Computed values

RPBE at r2SCAN's lattice predicts that a pair made of an oxygen vacancy and an interstitial hydrogen atom in baddeleyite-type hafnium oxide (q = -1, 4-coordinate O site, point group C1) has a defect bond length d_H-Hf (shortest) of 1.975 angstrom.